GGA-PBEsol predicts that ZrGe2 (P6222, hexagonal) has an average DOS within approximately ±0.2 eV of the Fermi level of 0.398 states/eV per atom, a modulus of rigidity (Hill average) of 90.06 GPa, an aggregate Young's modulus Y (VRH) of 218.2 GPa, an elastic stiffness coefficient c11 of 253.6 GPa, an elastic stiffness coefficient c12 of 57.08 GPa and an elastic stiffness coefficient c13 of 48.20 GPa.